| Formula | Symmetry | Case | Functional | Remark | Work function [eV] |
|---|---|---|---|---|---|
| MnBiSbTe4 | - | neutral V(Te) defect (next to 3 Mn and 3 Sb) in a sheet, 28-site supercell | GGA-PBEsol | doubtful | 4.00 |
| Sn2GeSi (010) | No. 8 | film thickness 8.3 Å | rSCAN | - | 4.48 |